Simulation summary

Ca₃Si₂B₁₅ in Cmmm, No. 65 by r²SCAN => incompressibility 131 GPa
Ho2ScHfRe6Os2 in P3m1, (11-20) surface by r²SCAN => surface formation energy 2.62 J m-2
Na₃Ga₃Sb₄ in I-43d, No. 220 by HSE06 => computed E_g (direct) 0.75 eV, computed band gap in the presence of spin-orbit coupling 0.31 eV
HoPSe4 in P-1 by r2SCAN+rVV10 (remark: 4f moments left out) => magnetic moment 0.00 μ_B/atom
Co3CuGa4 in R3, (10-11) surface by r²SCAN (remark: on the CoGa side of (10−11), with the saddle 0.40 eV below the gas) => dissociative adsorption barrier of gas-phase H₂ (r2SCAN) 0 eV
Mg₂TiO₄ in Pnma, No. 62 by r²SCAN => modulus of elasticity in shear 58 GPa, E 150 GPa
Rb₃BiO₃ in P2₁3, No. 198 by r²SCAN => modulus of elasticity in shear 9 GPa, E 23 GPa
HfAs₂O₇ in P2₁, No. 4 by r²SCAN => mass density 4.74 g/cm³, E_hull (compound itself excluded from the hull) 18 meV atom⁻¹, cohesive energy per atom 5.26 eV per atom
LiIr in P6₃/mmc, No. 194, face: (0 0 1) by r2SCAN+rVV10 => average surface energy of the equilibrium crystal shape 1.93 J m-2, area fraction of the dominant facet family in the Wulff shape 34 %, Wulff shape flatness 1.21, elongation of the crystal's equilibrium form 1, ECS sphericity 0.95, formation energy of a 5-nanometer particle -0.001 eV per atom
HfTe2 in Fd-3m by optB86b-vdW => mass density 7.87 g/cm³, E_hull (compound itself excluded from the hull) 27 meV atom⁻¹, density of states at the Fermi level 0.13 per eV per atom
ZrCo₄B₄ in P4₂/n, No. 86, nonmagnetic calculation by r²SCAN => ΔE_f -0.44 eV per atom
Ti3B4C2 in R-3m, (0001) surface by r²SCAN => surface formation energy 1.03 J m-2
Mo₇Se₂₀ in P3, No. 143 by r2SCAN+rVV10 => mass density 5.43 g/cm³, E_hull (compound itself excluded from the hull) 43 meV atom⁻¹, cohesive energy per atom 4.08 eV per atom
Be2Si3C4 in P-42m by HSE06 => computed band gap 2.25 eV
LuGa₃ in P6₃/mmc, No. 194 by BEEF-vdW => magnetic moment 0.00 μ_B/atom
Li₂MgZrO₄ in I-4m2, No. 119 by r²SCAN => ΔE_f -2.96 eV per atom
Hf₃Os₂Sb₂ in I4/mmm, No. 139, (001) surface by r²SCAN => surface formation energy 0.05 J m-2
CuMg₄O₅ in C2, No. 5 by r2SCAN+U => volume per atom 9.4 Å³/atom
NdCu3Ni4O12 in Im-3, (310) surface by r²SCAN => surface formation energy 1.56 J m-2
Sr₂CdGe₃(PO₄)₆ in C2/c, No. 15 by r2SCANh => mass density 4.16 g/cm³, E_hull (compound itself excluded from the hull) 14 meV atom⁻¹
Pt7Au3Se20 in C2/m by r2SCAN+rVV10 => ΔE_f -0.28 eV per atom
ThOTe in P4/nmm, No. 129 by r2SCAN+rVV10 => mass density 9.58 g/cm³, cohesive energy per atom 6.79 eV per atom [experimental value: density 9.72 g/cm³ (PbFCl type, X-ray density, X-ray diffraction)]
Mo₆AlSi in Pm-3, No. 200 by r²SCAN => mass density 8.82 g/cm³, E_hull (compound itself excluded from the hull) -6 meV atom⁻¹, cohesive energy per atom 5.56 eV per atom, density of states at the Fermi level 0.48 per eV per atom
CdSiP2 in Pna21 by r2SCAN+rVV10 => mass density 3.99 g/cm³, E_hull (compound itself excluded from the hull) -118 meV atom⁻¹, cohesive energy per atom 3.59 eV per atom [experimental value: CdSiP2 (chalcopyrite, I-42d): density 4 g/cm³]
Pb2Ta2O7 in Cmc21 by r2SCAN+rVV10 => ΔE_f -2.54 eV per atom
Ac2MgHfS6 in P21/c, (010) surface, slab: large by the study of adsorption in HSE06 (starting from r2SCAN+rVV10's structures) => CO adsorption energy (HSE06) -0.46 eV
Na₆Pt₂O in Fm-3m, No. 225 by r²SCAN => mass density 4.93 g/cm³, E_hull (compound itself excluded from the hull) 222 meV atom⁻¹, cohesive energy per atom 2.67 eV per atom
SrZnO2 in I-42d by HSE06 => ΔE_f -2.06 eV per atom
Mg3Mo2Se7 in P312 by HSE06+D3 => ΔE_f -0.89 eV per atom
2H-NbS₂ by r²SCAN => ΔE_f -1.22 eV per atom [experimental value: NbS2 (phase not stated): formation enthalpy -356 kJ/mol (298.15 K)]
RbY₄TaO₉ in P2₁/m, No. 11 by HSE06 => computed E_g (direct) 5.23 eV
Rb₂AgSbO₄ in P4/mmm, No. 123 by r²SCAN => mass density 5.80 g/cm³, E_hull (compound itself excluded from the hull) 99 meV atom⁻¹, cohesive energy per atom 3.59 eV per atom